Crystal; Symmetry; Case; Functional; Result
Mg3V2O8; Cmce; -; r2SCAN+U+rVV10; "κph,a (300 K, r2SCAN+U BTE) 10.47 W m-1 K-1; lattice thermal conductivity along the b axis at room temperature (BTE, r2SCAN+U) 9.27 W m-1 K-1; lattice thermal conductivity along the c axis at room temperature (BTE, r2SCAN+U) 11.65 W m-1 K-1; four-phonon scattering fraction for heat-carrying modes at room temperature from the Boltzmann transport equation with r2SCAN+U 3.2 %; MFP above which phonons contribute half of κL at room temperature from the Boltzmann transport equation with r²SCAN+U 45.6 nm; average lattice thermal conductivity of the isotopically pure crystal at room temperature (BTE, r2SCAN+U) 10.52 W m-1 K-1"
rhombohedral CdInSbTe; No. 160; -; HSE06+D3; cell volume per atom 33.5 Å3/atom
Fe2P-type Pd2Ge; -; -; r²SCAN; "electron–phonon coupling constant times mean square phonon energy (r2SCAN, including any spin–orbit correction) 55 meV²; logarithmic average phonon frequency ω_log 9.5 meV"
trigonal YCuTe2; No. 156; temperature: 300; Boltzmann equation in r2SCAN+rVV10; "average κL at room temperature (BTE, r2SCAN) 4.25 W m-1 K-1; lowest directional κL at room temperature (r2SCAN, phonon BTE) 3.33 W m-1 K-1; lattice thermal conductivity anisotropy ratio κ_max/κ_min at room temperature (BTE, r2SCAN) 1.42; mean relative phonon linewidth at room temperature (BTE, r2SCAN) 1.80 %; ratio of coherence conductivity κc to total lattice thermal conductivity κL at room temperature (BTE with the r2SCAN functional) 2.00 %"
orthorhombic La3AlO6; No. 36; -; HSE; "calculated direct band gap 5.85 eV; calculated band gap with SOC 5.79 eV"
Heusler Cu2ZrIn; -; -; r²SCAN; "second-largest principal plasma energy ħω_p as a fraction of the largest 1; fraction of incident solar radiation absorbed by a flat surface 51 %; visible light transmission (VLT) at 10 nm film thickness 35 %; −ε1/ε2 at 800 nm 0.00; R(800 nm) 48 %; polarization-dependent reflectance difference (800 nm) 0 points"
rhombohedral Nd6IrO12; No. 148; -; Meep, on r2SCAN with the gap of HSE06; "wire-grid extinction ratio (ER) at λ = 193 nm 19.8 dB; wire-grid polarizer transmittance at 193 nm 29 %"
3R-Y2Ni7; -; -; r2SCAN, quasi-harmonic to first order; "αV/3 at room temperature (r2SCAN) 10.97 ppm/°C; mean αL (r²SCAN, 300–1000 K) 11.7 ppm/°C; r2SCAN Grüneisen parameter γ at room temperature 1.68; r2SCAN thermal pressure coefficient at room temperature 4.82 MPa/K"
orthorhombic Ba(ClO3)2; No. 43; -; r2SCANh; calculated electronic band gap 6.91 eV
(001) monoclinic Cu2MgGeSeS3 surface; No. 8; -; r²SCAN; γ_surf 0.40 J/m²
orthorhombic Cu3TaTe2S2; No. 35; -; r²SCAN; "phononic thermal conductivity κph parallel to the crystallographic a axis at room temperature from the BTE at the r2SCAN level 5.05 W m-1 K-1; b-axis lattice thermal conductivity at room temperature from the Boltzmann transport equation with r2SCAN 4.79 W m-1 K-1; κL,c(300 K) from DFT (r2SCAN) + phonon BTE 4.26 W m-1 K-1; κ-weighted median phonon MFP (r2SCAN, BTE, 300 K) 69.8 nm; directionally averaged lattice thermal conductivity κl at room temperature for a monoisotopic composition (Peierls–Boltzmann equation, r2SCAN) 4.77 W m-1 K-1; r2SCAN four-phonon scattering fraction for heat-carrying modes at room temperature 10.1 %"
kotoite-type Mg3(BO3)2; -; -; Boltzmann equation in the hybrid HSE06; "HSE06 BTE fraction of phonon thermal conductivity arising from intermode tunneling at room temperature 4.89 %; ratio of maximum to minimum directional lattice thermal conductivity at room temperature from the Boltzmann transport equation with HSE06 1.34; κL along the lowest-κ direction at room temperature (HSE06, BTE) 8.94 W m-1 K-1; mean relative phonon linewidth at room temperature (BTE, HSE06) 1.25 %; orientationally averaged κph at room temperature from the BTE with HSE06 force constants 10.52 W m-1 K-1; HSE06 mean lattice thermal conductivity κ_lat at room temperature including boundary scattering in 20 nm grains 5.1 W m-1 K-1"